DFT results

Bi2O2(C4O4) (space group C2/m) was studied in r2SCAN+rVV10, where its mean Bader charge (Bi) equals 1.99 e, its mean Bader charge (C) equals 0.87 e and its mean Bader charge (O) equals -1.25 e.

Within r2SCAN, Ca2IrCdN (space group P4/mmm) is found to have a field gradient Vzz (N) of -3.24 ×10²¹ V/m², a field gradient's asymmetry (N) of 0.00, a quadrupole coupling size (N) of 1.60 MHz and a highest NQR line (N) of 1.20 MHz.